Computed values

When one Zr atom on free-standing pristine monolayer 1T-HfSe2 (at the transition state for passing through) is calculated with r2SCAN+rVV10 (remark: the spin state depends on the k-mesh), the m_Hirshfeld(Zr) is 0.54 Bohr magnetons and the total spin moment M_tot is 0.0 Bohr magnetons.